| Formula | Space group | System | Method | Remark | Result |
|---|---|---|---|---|---|
| *SiCl3CH2CHCH2 decomposition to *CH2CHCH2 + *SiCl3 over the Ni/Si-terminated (010) facet of NiSi (lattice constants b < a < c) | - | - | rev-vdW-DF2 | not checked against measurements | reaction energy (each species adsorbed separately) -0.22 eV |
| low-cristobalite SiO2(101) (single-silanol coverage: 4.9 nm⁻²) | - | band of the O-H stretch of weakly hydrogen-bonded OH bonded to Si (the higher in wavenumber of 2 such; one mode per cell) at the reacting site after the step La-O-H* + HfCl4 → La-O-HfCl3* + HCl (earlier: LaCp3 binds at O-H and loses Cp as CpH, then H2O replaces the grafted group's Cp with OH, releasing CpH (twice)), computational cell 1.6 nm² in area | rev-vdW-DF2 | the product may have lower forms | mean length of the stretching bonds 0.979 Å |
| zinc-blende gallium monophosphide | F-43m, cubic | pair made of Zn substituting for Ga and Zn substituting for Ga, charge -1, spin 1/2, about C2v symmetry, nucleus: P with 4 Ga at 2.36 to 2.38 Å, 7.7 Å from the atom with the most spin, mean of 2 alike | DD-PBE0 on HSE06 geometries | probably depends on the cell's size | net spin on the atom (in its Voronoi cell) 0.026 electrons |
| amorphous indium gallium oxide with an atomic In:Ga ratio of 3:1 | - | In atom (bonded to 5 O; to 6 O without the defect; 2.72 Å from the defect) at interstitial H (charge -1; as a hydroxyl; nearest metals Ga at 2.3 Å, In at 2.7 Å, In at 2.8 Å, In at 2.9 Å and In at 3.1 Å) | r²SCAN | not checked against measurements; a learned potential made the glass; metals trap two of the electrons, and in HSE06 such forms are almost never as stable as charge +1; includes a lasting rearrangement of the glass; without the cell's charged background, about 0.2 eV higher per unit of positive charge; with the core hole its sign may differ | initial-state In 1s binding-energy shift (relative to its element's mean in the defect-free film) 0.29 eV; initial-state In 1s binding-energy shift (relative to the same atom without the defect) 0.16 eV |
| carbon on the oxygen site with added hydrogen near the interface of a-SiO2 on a-InGaZnO4 | - | a-InGaZnO4 side of interface 2, d = 6.4 Å | HSE | one site in one model; shallow levels aren't counted; includes a wider rearrangement of the stack; its depth differs with its charge | stable charge with the Fermi level at the VBM of amorphous InGaZnO4 7 e; stable charge with the Fermi level at the CBM of amorphous InGaZnO4 5 e |
| atomic Co adsorbed on Al/Co-terminated CoAl(110) precovered with 2.2 I per nm² | - | 0.91 nm² cell | rev-vdW-DF2 | - | shortest bond from adsorbate Co to surface Co 2.22 Å; shortest bond from adsorbate Co to surface Al 2.60 Å |
| amorphous indium zinc oxide with an atomic In:Zn ratio of 1:2 | - | O atom (bonded to 1 In and 3 Zn at 2.02 to 2.14 Å), pristine, quenched model 3 | LAK on r2SCAN geometries | such values missed their lab check; a learned potential made the glass; the sign means little, as η is near 1 | quadrupole coupling C_Q of ¹⁷O 2.97 MHz |
| Al(CH3)3* → Al(CH3)2* + CH3* on Cl-precovered (7.8 nm⁻²) Al/Ir-terminated IrAl(110) | - | slab area 1.02 × 10⁻¹⁴ cm² per cell | optB88-vdW//rev-vdW-DF2 | the same calculation in rev-vdW-DF2 missed its lab check on clean surfaces' barriers; the layer rearranges into a higher form than its reference, and a lower one may exist; any barrier to entering the layer is left out; only an estimate, as no saddle converged | energy of the transition state relative to the gas-phase reactant -0.66 eV |
| the gas-phase protolysis VCl4 + H2O2 → V(OOH)Cl3 + HCl | - | - | transition-state theory with Eckart tunneling on CCSD(T)//ωB97X-D3(BJ) | the same calculation in ωB97M-V missed its lab check on rates; its basis overbinds saddles with such heavy atoms, so the barrier is probably too low | log10 of the rate constant in cm³ molecule⁻¹ s⁻¹ (100 °C, high-pressure limit) -17.8; log10 of the rate constant in cm³ molecule⁻¹ s⁻¹ (200 °C, high-pressure limit) -17.0; log10 of the rate constant in cm³ molecule⁻¹ s⁻¹ (300 °C, high-pressure limit) -16.5; log10 of the rate constant in cm³ molecule⁻¹ s⁻¹ (400 °C, high-pressure limit) -16.1 |
| interstitial hydrogen near the interfaces of a ZrO2/SiO2 bilayer dielectric on Si(001) | - | 0.7 Å into the amorphous SiO2 from interface 1, the upper (001) face of Si against SiO2, bonded to 2 Si at charge +1, bonded to 1 Zr at charge -1 | HISS | one site in one model; one charge is only metastable; its rebonding leaves an atom further out short of a bond; its depth differs with its charge; the same calculation in HSE06 missed its lab check | transition level above valence band of Si (0/-1) -0.34 eV |
| amorphous HfO2 with a surface OH density of 6.7 nm⁻² | - | surface Hf atom (bonded to 6 O, and to O of the adsorbate; 3.0 Å below the adsorbate-free surface's top heavy atom) beside the adsorbed product of the step O-Hf(C5H5)(NMe2)2* + H2O → O-Hf(C5H5)(NMe2)(OH)* + HNMe2 (earlier: HfCp(NMe2)3 binds at O-H and loses NMe2 as HNMe2), 0.84 nm⁻² coverage | r2SCAN ΔSCF on r2SCAN+rVV10 geometries | its lab check passed, but had no case like this; one small patch, and a learned potential made the glass; its calibration, in a metal, may not carry over; the product may have lower forms; less sure for a transition metal in a compound | core-level Hf 4f7/2 binding energy (from the vacuum level of the adsorbate-free surface, calibrated to one measured line) 21.02 eV |
| the reaction Al(CH3)* → Al* + CH3* on Al/Rh-terminated RhAl(110) precovered with 4.0 Cl per nm² | - | 1.01 nm² cell | optB88-vdW//rev-vdW-DF2 | this method puts whole depositions too far uphill; the layer rearranges into a higher form than its reference, and a lower one may exist; an adsorbed state may be short-lived | reaction energy (each species adsorbed separately) 1.47 eV |
| amorphous In-Ga-Zn-O (In:Ga:Zn = 1:4:1) | - | O atom (bonded to 2 Ga and 2 Zn; 2.64 Å from the defect) at an O vacancy holding one H (charge +1; as H on metal; the missing O was bonded to 1 In, 1 Ga and 2 Zn; nearest metals Zn at 1.9 Å, Zn at 1.9 Å, In at 2.2 Å, Ga at 2.5 Å and Ga at 3.6 Å) | r²SCAN | not checked against measurements; a learned potential made the glass; without the cell's charged background, about 0.2 eV higher per unit of positive charge; with the core hole its sign may differ | initial-state O 1s binding-energy shift (relative to its element's mean in the defect-free film) 0.51 eV; initial-state O 1s binding-energy shift (relative to the same atom without the defect) 0.09 eV |
| zinc-blende GaAs | F-43m | Si on Ga's site next to Zn on Ga's site, charge 0, atom: As with 1 Si at 2.37 Å, 2 Ga at 2.47 Å and 1 Zn at 2.48 Å, 2.4 Å from the defect | r²SCAN | - | Bader charge of As (ground state) -0.76 e; change in the Bader charge of As (from the perfect crystal) -0.09 e |
| reaction TiCpCl3* → Ti(cyclo[CCHCHCHCH])Cl3* + H* on Al-terminated Al3Ti(110) precovered with 2.9 CH3CH(CH2)CH3 per nm² | - | slab area 1.4 × 10⁻¹⁴ cm² per cell | rev-vdW-DF2 | the layer rearranges into a higher form than its reference, and a lower one may exist; the search may have missed a lower arrangement of the layer | C-H distance in the transition state (breaking bond) 1.53 Å; magnitude of the transition state's imaginary frequency (rigid slab) 980 cm-1; net Bader charge on the adsorbate in the transition state -2.07 e; zero-point correction to the forward barrier -0.20 eV |
| the first intermediate in the aqueous cleavage of the Si-O bond of Si(OH)3-OPO(OH)2 (a cluster model of phosphosilicate glass) by H2F3⁻ | - | 3 further explicit waters, etchant at 1 mol/L, associative path; at this point: adduct | B3LYP-D4/C-PCM | - | Si-O distance (bond to the leaving group) 1.679 Å; Si-F distance (new bond) 1.712 Å; angle between the new bond and the bond to the leaving group 92 degrees |